When the (10$\bar{1}$0) surface plane of BaMg$_{2}$ (space group P6$_{3}$/mmc) (Ba$_{2}$Mg-terminated, with 2 Mg beneath) is calculated with r2SCAN meta-GGA, the outer atoms move out from slab middle (Mg) is -0.14 Å and the outer atoms move out from slab middle (Ba) is 0.04 Å.

We ran r2SCAN meta-GGA on the (111) surface plane of Mg$_{2}$RhPt (space group Fm$\bar{3}$m) (terminated by a half layer of Rh, with Mg beneath) and found that its outer atoms move out from slab middle (Rh) is -0.31 Å.

We ran r2SCAN meta-GGA on the (131) surface plane of BaSrGa$_{3}$ (space group Cmcm) (Ga-terminated, with Ga and Ba beneath) and found that its outer atoms move out from slab middle (Ga) is -0.44 Å.

We ran r2SCAN meta-GGA on the (10$\bar{1}$0) surface plane of LaPt$_{5}$ (space group P6/mmm) (terminated by a half layer of LaPt, with Pt beneath) and found that its outer atoms move out from slab middle (La) is -0.39 Å and its outer atoms move out from slab middle (Pt) is -0.13 Å.